A sheet of HgPF6Br [P1] (1 layer) was studied in r²SCAN+D3(BJ) (remark: doubtful), where its electron affinity equals 7.23 eV. The (100) surface of Mg2C3 [Pnnm] (7.9 Å film) was studied in HSE06 hybrid DFT, where its electron affinity equals 3.55 eV. Within HISS, the (001) surface of ordered Mg$_{0.5}$Hg$_{0.5}$O [C2/c] (thickness t = 10.7 Å) is found to have an electron affinity of 2.58 eV. The (001) surface of RbHgBr$_{3}$ [C2/m] (thickness t = 5.1 Å) was studied in GGA-PBEsol, where its electron affinity equals 3.75 eV. The (010) surface of GaAlAsSb [Pmm2] (thickness t = 6.3 Å) was studied in r2SCAN meta-GGA, where its electron affinity equals 4.78 eV. The (110) surface of ordered AgCl$_{0.5}$Br$_{0.5}$ [Fmm2] (thickness t = 8.1 Å) was studied in TASK, where its electron affinity equals 2.52 eV. Within rVV10, a two-dimensional structure of ordered Zr$_{0.6}$Ti$_{0.4}$S$_{2}$ [C2/m] (thickness of 2 layers) is found to have an electron affinity of 5.79 eV. Within LAK, the (11-20) surface of Rb2MgFeH6 [P-3m1] (6.0 Å film) is found to have an electron affinity of 1.31 eV. Within HSE06 hybrid DFT, the (11$\bar{2}$0) surface of Mg$_{2}$Pb$_{3}$S$_{3}$Se$_{2}$ [R$\bar{3}$m] (thickness t = 6.0 Å) is found to have an electron affinity of 4.08 eV. The (010) surface of Pb$_{3}$SnSe$_{2}$Te$_{2}$ [Cm] (thickness t = 4.4 Å) was studied in r2SCAN meta-GGA, where its electron affinity equals 3.35 eV. Within HSE12s, a (100) surface slab of Rb$_{2}$PBr$_{5}$ (approximately 12 Å thick, indexed in the unit cell of the ordered structure) is found to have an electron affinity of 3.24 eV. A sheet of HfSSe [C2/m] (1 layer) was studied in rVV10, where its electron affinity equals 5.23 eV. A sheet of gamma′-GaSe [R-3m] (2 layers) was studied in HSE06+D3, where its electron affinity equals 3.61 eV. In the lab, GaSe (phase not stated) shows an electron affinity of 3.35 eV. Within r²SCAN+D3(BJ), the (110) surface of La$_{2}$AgP$_{2}$O [C2/m] (thickness t = 4.0 Å) is found to have an electron affinity of 2.10 eV. The (010) surface of InBiO$_{4}$ [Cmmm] (thickness t = 10.6 Å) was studied in WC, where its electron affinity equals 7.18 eV. The (010) surface of Tl2Se3 [C2/c] (12.6 Å film) was studied in GGA-PBEsol, where its electron affinity equals 3.98 eV. Within mBEEF, the (100) surface of MgCd4S5 [I-4m2] (4.1 Å film) is found to have an electron affinity of 3.71 eV. The (100) surface of Mg$_{2}$HgZn$_{2}$Se$_{5}$ [I$\bar{4}$m2] (thickness t = 4.1 Å) was studied in GGA-PBEsol, where its electron affinity equals 3.78 eV. Within HSE06 hybrid DFT, the (100) surface of CsCaMnCl$_{6}$ [C2] (thickness t = 10.4 Å) is found to have an electron affinity of 5.94 eV. Within HSE06+D3(BJ), a sheet of Na2ZrCl6 [R-3] (3 layers) is found to have an electron affinity of 3.94 eV. The (001) surface of LiInSi$_{2}$O$_{6}$ pyroxene (thickness t = 10.1 Å) was studied in GGA-PBEsol, where its electron affinity equals 4.42 eV. Within HSE06 hybrid DFT, the (010) surface of TlTaSe$_{3}$ [Pnma] (thickness t = 5.4 Å) is found to have an electron affinity of 4.60 eV. Within r²SCAN+SOC, the (110) surface of antifluorite Rb2O [Fm-3m] (19.0 Å film) is found to have an electron affinity of 0.96 eV. The (010) surface of In$_{2}$Ga$_{3}$As$_{2}$Sb$_{3}$ [Imm2] (thickness t = 8.6 Å) was studied in vdW-DF-cx, where its electron affinity equals 3.99 eV. Within AM05, the (100) surface of PbSn$_{4}$S$_{5}$ [I4] (thickness t = 18.3 Å) is found to have an electron affinity of 3.39 eV. Within GGA-PBEsol, the (001) surface of BaTiO3 [C2/m] (6.0 Å film) is found to have an electron affinity of 2.05 eV. As measured, BaTiO3 (phase not stated) has an electron affinity of 3.82 eV (conduction band minimum relative to vacuum). The (100) surface of BiCoO3 [Pnma] (10.9 Å film) was studied in r²SCAN+rVV10, where its electron affinity equals 4.60 eV. Within vdW-DF2, a freestanding sheet of rhombohedral SiSbTe₃ [R-3] (2-layer stack) is found to have an electron affinity of 3.98 eV. Within HSE06 hybrid DFT, the (11$\bar{2}$0) surface of Si$_{3}$C [P$\bar{6}$m2] (thickness t = 6.8 Å) is found to have an electron affinity of 4.55 eV. The (010) surface of CuGeO$_{3}$ [P2$_{1}$/c] (thickness t = 13.5 Å) was studied in HISS, where its electron affinity equals 4.70 eV. Within GGA-PBEsol, the (11$\bar{2}$0) surface of Sr$_{2}$AsCl [R$\bar{3}$m] (thickness t = 6.7 Å) is found to have an electron affinity of 2.98 eV. Within rMS-RPBEl, the (10$\bar{1}$0) surface of CsBr [P6$_{3}$/mmc] (thickness t = 12.9 Å) is found to have an electron affinity of 0.54 eV.